DFT results

crystal & space group & theory & remark & mean magnitude of the group velocity on the Fermi surface [10⁵ m/s] \\
\hline
SnTe$_3$ & P4/mmm & MS-PBEl & doubtful & 10.22 \\
Mg$_2$AuSn & P4/mmm & MS-B86bl & - & 11.13 \\